Calculated properties

We ran PET-OMat-S+D3(BJ) (machine-learned potential) on Ga8Se3Te5 (Pm) (Pm order with 53% unlike pairs) and found that its relative energy vs. the Pm ordering with 36% heteroatomic pairs is -7.279 meV/atom.